Computed values

formula, space group, theory, remark, result, experiment
monoclinic V3Te4Se2, "C2/m, #12", r2SCAN+rVV10, the magnetic order is undecided, maximum local moment m_max 1.72 μ_B; saturation magnetization 0.24 T; magnitude of the spin polarisation of the Fermi-level density of states 31 %; energetic preference for ferromagnetism over the lowest-lying alternative ordering 3 meV per magnetic atom, -
hexagonal AlVTa2Hf2C4, "P6_3/mmc, #194", DFT (r2SCAN), -, maximum local moment m_max 0.65 μ_B; saturation magnetization 0.00 T; magnitude of the spin polarisation of the Fermi-level density of states 0.00 %; energetic preference for ferromagnetism over the lowest-lying alternative ordering -21 meV per magnetic atom, -
hexagonal strontium manganite, "P6_3/mmc, #194", r2SCAN+U+rVV10, -, maximum local moment m_max 2.49 μ_B; saturation magnetization 0.00 T; energetic preference for ferromagnetism over the lowest-lying alternative ordering -75 meV per magnetic atom, "SrMnO3 (cubic, Pm-3m): ordered moment 2.6 μB (for Mn, 77 K)"
KGdCuO3, P21/m, r2SCAN+U+rVV10, -, maximum local moment m_max 6.84 μ_B; saturation magnetization 0.00 T; energetic preference for ferromagnetism over the lowest-lying alternative ordering -6 meV per magnetic atom, -
monoclinic Nb7CoBa8O28, "Cm, #8", DFT (r2SCAN), the magnetic order is undecided, maximum local moment m_max 2.25 μ_B; saturation magnetization 0.05 T; energetic preference for ferromagnetism over the lowest-lying alternative ordering 0.0 meV per magnetic atom, -
orthorhombic YbSr11Ba24O36, "Pmm2, #25", DFT (r2SCAN), the magnetic order is undecided, maximum local moment m_max 0.41 μ_B; saturation magnetization 0.00 T; magnitude of the spin polarisation of the Fermi-level density of states 0.00 %; energetic preference for ferromagnetism over the lowest-lying alternative ordering -4 meV per magnetic atom, -
orthorhombic PdBa6, "Pnma, #62", DFT (r2SCAN), the magnetic order is undecided, maximum local moment m_max 0.03 μ_B; saturation magnetization 0.02 T; magnitude of the spin polarisation of the Fermi-level density of states 1 %, -
hexagonal Mo31SiS64, "P-6m2, #187", r2SCAN+rVV10, -, maximum local moment m_max 0.25 μ_B; saturation magnetization 0.00 T; energetic preference for ferromagnetism over the lowest-lying alternative ordering -3 meV per magnetic atom, -
tetragonal MnTl2GeTe4, "I-42m, #121", DFT (r2SCAN), -, maximum local moment m_max 4.39 μ_B; saturation magnetization 0.00 T; energetic preference for ferromagnetism over the lowest-lying alternative ordering -17 meV per magnetic atom, -
Ce2NiAl4Ge2, I4/mmm, DFT (r2SCAN), -, maximum local moment m_max 0.92 μ_B; saturation magnetization 0.00 T; magnitude of the spin polarisation of the Fermi-level density of states 0.00 %; energetic preference for ferromagnetism over the lowest-lying alternative ordering -20 meV per magnetic atom, -
triclinic Hf7RuP16O56, "P1, #1", DFT (r2SCAN), the magnetic order is undecided, maximum local moment m_max 1.15 μ_B; saturation magnetization 0.02 T; energetic preference for ferromagnetism over the lowest-lying alternative ordering 0.0 meV per magnetic atom, -
orthorhombic IrSn7Ag16Te8S16, "Fmm2, #42", r2SCAN+rVV10, -, maximum local moment m_max 0.26 μ_B; saturation magnetization 0.00 T; energetic preference for ferromagnetism over the lowest-lying alternative ordering -8 meV per magnetic atom, -
CeCu4Al2, Pnma, DFT (r2SCAN), the magnetic order is undecided, maximum local moment m_max 0.85 μ_B; saturation magnetization 0.10 T; magnitude of the spin polarisation of the Fermi-level density of states 38 %; energetic preference for ferromagnetism over the lowest-lying alternative ordering 1.1 meV per magnetic atom, -
orthorhombic W2SrO6, "Pnma, #62", hybrid DFT (HSE06), -, maximum local moment m_max 0.23 μ_B; saturation magnetization 0.10 T, -
Cu5O2(PO4)2, P-1, r2SCAN+U, -, maximum local moment m_max 0.70 μ_B; saturation magnetization 0.00 T; energetic preference for ferromagnetism over the lowest-lying alternative ordering -16 meV per magnetic atom, -
Ge3VS8F48, P-1, r2SCAN+rVV10, the magnetic order is undecided, maximum local moment m_max 0.76 μ_B; saturation magnetization 0.01 T; energetic preference for ferromagnetism over the lowest-lying alternative ordering 0.0 meV per magnetic atom, -
Ca35NbN12Te18, P1, r2SCAN+rVV10, the magnetic order is undecided, maximum local moment m_max 1.24 μ_B; saturation magnetization 0.02 T; energetic preference for ferromagnetism over the lowest-lying alternative ordering -1 meV per magnetic atom, -
Sr3MnTi2O9, P4/mmm, DFT (r2SCAN), -, maximum local moment m_max 2.41 μ_B; saturation magnetization 0.00 T; energetic preference for ferromagnetism over the lowest-lying alternative ordering -62 meV per magnetic atom, -
rhombohedral RuSr3NaO6, "R-3c, #167", DFT (r2SCAN), -, maximum local moment m_max 1.58 μ_B; saturation magnetization 0.00 T; energetic preference for ferromagnetism over the lowest-lying alternative ordering -21 meV per magnetic atom, -
tetragonal InNi6As, "P4/mmm, #123", DFT (r2SCAN), the magnetic order is undecided, maximum local moment m_max 0.10 μ_B; saturation magnetization 0.04 T; magnitude of the spin polarisation of the Fermi-level density of states 42 %; energetic preference for ferromagnetism over the lowest-lying alternative ordering 0.0 meV per magnetic atom, -
tetragonal TaTiCrO6, "P4_2nm, #102", r2SCAN+U, -, maximum local moment m_max 2.42 μ_B; saturation magnetization 0.00 T; energetic preference for ferromagnetism over the lowest-lying alternative ordering -3 meV per magnetic atom, -
monoclinic PdSc4Te, "P2_1/m, #11", DFT (r2SCAN), -, maximum local moment m_max 0.23 μ_B; saturation magnetization 0.00 T; magnitude of the spin polarisation of the Fermi-level density of states 0.00 %; energetic preference for ferromagnetism over the lowest-lying alternative ordering -4 meV per magnetic atom, -
Y4Mg3Co2, P2/m, r2SCAN+rVV10, -, maximum local moment m_max 1.28 μ_B; saturation magnetization 0.00 T; magnitude of the spin polarisation of the Fermi-level density of states 0.00 %; energetic preference for ferromagnetism over the lowest-lying alternative ordering -4 meV per magnetic atom, -
tetragonal Mg4YBa3, "P4/mmm, #123", DFT (r2SCAN), the magnetic order is undecided, maximum local moment m_max 0.09 μ_B; saturation magnetization 0.01 T; magnitude of the spin polarisation of the Fermi-level density of states 7 %, -
monoclinic ZnAgB4C16N16, "C2/m, #12", r2SCAN+rVV10, the magnetic order is undecided, maximum local moment m_max 0.60 μ_B; saturation magnetization 0.02 T; energetic preference for ferromagnetism over the lowest-lying alternative ordering -1 meV per magnetic atom, -
triclinic CrY6Ge2S14, "P1, #1", r2SCAN+rVV10, the magnetic order is undecided, maximum local moment m_max 3.29 μ_B; saturation magnetization 0.10 T; energetic preference for ferromagnetism over the lowest-lying alternative ordering -5 meV per magnetic atom, -
triclinic IrNi15Sr16O48, "P-1, #2", r2SCAN+U, the magnetic order is undecided, maximum local moment m_max 0.56 μ_B; saturation magnetization 0.01 T; energetic preference for ferromagnetism over the lowest-lying alternative ordering 0.0 meV per magnetic atom, -
triclinic MnGa3N20O56, "P1, #1", r2SCAN+rVV10, the magnetic order is undecided, maximum local moment m_max 3.31 μ_B; saturation magnetization 0.05 T; energetic preference for ferromagnetism over the lowest-lying alternative ordering 0.0 meV per magnetic atom, -
Na6LiBa2, C2/m, r2SCAN+rVV10, the magnetic order is undecided, maximum local moment m_max 0.08 μ_B; saturation magnetization 0.02 T; magnitude of the spin polarisation of the Fermi-level density of states 5 %; energetic preference for ferromagnetism over the lowest-lying alternative ordering 3 meV per magnetic atom, -
cubic NiSi26C27, "F-43m, #216", DFT (r2SCAN), -, maximum local moment m_max 0.92 μ_B; saturation magnetization 0.00 T; magnitude of the spin polarisation of the Fermi-level density of states 0.00 %; energetic preference for ferromagnetism over the lowest-lying alternative ordering -43 meV per magnetic atom, -
Fe8Al3, C2/m, DFT (r2SCAN), -, maximum local moment m_max 2.69 μ_B; saturation magnetization 1.71 T; magnitude of the spin polarisation of the Fermi-level density of states 29 %; energetic preference for ferromagnetism over the lowest-lying alternative ordering 64 meV per magnetic atom, -
In7TiV8O32, C2/m, hybrid DFT (HSE06), the magnetic order is undecided, maximum local moment m_max 0.67 μ_B; saturation magnetization 0.02 T, -